DFT results

TiAg2 (P6/mmm) was studied in MACE-MPA-0 (machine-learned potential), where its second-order elastic constant C44 equals 16.17 GPa, its ν (Hill average) equals 0.345, its polycrystalline longitudinal sound velocity equals 3.933 km/s, its polycrystalline shear wave velocity equals 1.914 km/s and its θD^el equals 246.7 K.
Mg2Sc2Au3Zn (P-4m2) was studied in PET-OMat-S (machine-learned potential), where its second-order elastic constant C44 equals 50.33 GPa, its ν (Hill average) equals 0.343, its polycrystalline longitudinal sound velocity equals 3.828 km/s, its polycrystalline shear wave velocity equals 1.870 km/s and its θD^el equals 236.2 K.